{"compound": "Nb₄CuAl", "space_group": "I422, tetragonal", "method": "AM05", "density of states within about 0.4 eV of the Fermi energy [states/eV per atom]": 0.913}
{"compound": "Mg₄Sc₄CoNi", "space_group": "Cmmm, orthorhombic", "method": "vdW-DF-cx", "density of states within about 0.4 eV of the Fermi energy [states/eV per atom]": 0.710, "spin polarisation of the electronic states near the Fermi level [%]": -2.28, "largest on-site spin moment [μB]": 0.388}
{"compound": "ScTiRh4Ge4", "space_group": "Cmmm", "method": "HSE06", "density of states within about 0.4 eV of the Fermi energy [states/eV per atom]": 0.388}
{"compound": "Ti₂NbNi", "space_group": "Cmmm, orthorhombic", "method": "BLYP", "density of states within about 0.4 eV of the Fermi energy [states/eV per atom]": 1.193}
{"compound": "CoIrPt₄", "space_group": "C2/m, monoclinic", "method": "WC", "density of states within about 0.4 eV of the Fermi energy [states/eV per atom]": 1.282, "spin polarisation of the electronic states near the Fermi level [%]": -19.23, "largest on-site spin moment [μB]": 1.975}
{"compound": "In₂Al₅As₄Bi₃", "space_group": "R3m, rhombohedral", "system": "using the In₂Al₅As₄Sb₃ cell parameters", "method": "PBEsol", "density of states within about 0.4 eV of the Fermi energy [states/eV per atom]": 0.098}
{"compound": "Pt3Ge2", "space_group": "Cmcm", "method": "r2SCAN", "density of states within about 0.4 eV of the Fermi energy [states/eV per atom]": 0.366}
{"compound": "Y₃AgAu₂Cu₃In₃", "space_group": "Imm2, orthorhombic", "method": "PBEsol", "density of states within about 0.4 eV of the Fermi energy [states/eV per atom]": 0.378, "arithmetic mean of the Voigt and Reuss shear moduli [GPa]": 29.16, "Hill-averaged Young's modulus [GPa]": 79.63, "highest Gamma-point phonon wavenumber of the calculated cell [cm^-1]": 178.3, "ΔE_mix vs. F4̄3m YAgCuIn and F4̄3m YAuCuIn [meV per atom]": -0.464, "isotropic Poisson ratio (VRH)": 0.365}